Calculated properties

1. tetragonal MnNiZn₆ (P4/mmm, #123): PBEsol+DMFT largest persistent d-electron local moment in the paramagnet 2.715 Bohr magnetons, highest instantaneous on-site magnetic moment of the d electrons 3.003 Bohr magnetons
2. rocksalt NbC: PBEsol+DMFT largest persistent d-electron local moment in the paramagnet 0.060 Bohr magnetons, highest instantaneous on-site magnetic moment of the d electrons 1.654 Bohr magnetons, quasiparticle mass enhancement factor m*/m_b 1.058
3. tetragonal Ru₂CoNi₂Al₅ (P4/mmm, #123), neutral Ni vacancy defect, 40-atom supercell: PBEsol+DMFT largest persistent d-electron local moment in the paramagnet 0.310 Bohr magnetons, highest instantaneous on-site magnetic moment of the d electrons 1.375 Bohr magnetons
4. Ca2MnO4 (Pbam), (010) surface, 13.9 Å film: PBEsol+DMFT largest persistent d-electron local moment in the paramagnet 3.013 Bohr magnetons, highest instantaneous on-site magnetic moment of the d electrons 3.206 Bohr magnetons
5. orthorhombic FeCo₂Al₈ (Immm, #71): PBEsol+DMFT (remark: not the ground state) largest persistent d-electron local moment in the paramagnet 0.641 Bohr magnetons, highest instantaneous on-site magnetic moment of the d electrons 1.738 Bohr magnetons
6. tetragonal CrTiZrN₃ (I4mm, #107), (110) surface plane, slab thickness = 8.7 Å: PBEsol+DMFT largest persistent d-electron local moment in the paramagnet 3.768 Bohr magnetons, highest instantaneous on-site magnetic moment of the d electrons 3.894 Bohr magnetons
7. Pt2NiZn (I4/mmm): PBEsol+DMFT largest persistent d-electron local moment in the paramagnet 0.490 Bohr magnetons, highest instantaneous on-site magnetic moment of the d electrons 1.038 Bohr magnetons, quasiparticle mass enhancement factor m*/m_b 1.970
8. tetragonal MgVGe (P4/nmm, #129): PBEsol+DMFT largest persistent d-electron local moment in the paramagnet 0.306 Bohr magnetons, highest instantaneous on-site magnetic moment of the d electrons 1.918 Bohr magnetons, quasiparticle mass enhancement factor m*/m_b 1.360
9. tetragonal SrMnSi (P4/nmm, #129), (100) surface plane, slab thickness = 3.9 Å: PBEsol+DMFT largest persistent d-electron local moment in the paramagnet 2.752 Bohr magnetons, highest instantaneous on-site magnetic moment of the d electrons 3.095 Bohr magnetons
10. monoclinic VSnS₂Se₂ (Pm, #6), P substituting for Se (site 1 of 4), x_P = 12.5%: PBEsol+DMFT largest persistent d-electron local moment in the paramagnet 1.057 Bohr magnetons, highest instantaneous on-site magnetic moment of the d electrons 1.993 Bohr magnetons
11. D03 Fe₃Ge: PBEsol+DMFT largest persistent d-electron local moment in the paramagnet 2.362 Bohr magnetons, highest instantaneous on-site magnetic moment of the d electrons 2.615 Bohr magnetons
12. tetragonal NiRh₂O₄, S substituting for O, sublattice concentration 1/16: PBEsol+DMFT largest persistent d-electron local moment in the paramagnet 1.922 Bohr magnetons, highest instantaneous on-site magnetic moment of the d electrons 1.956 Bohr magnetons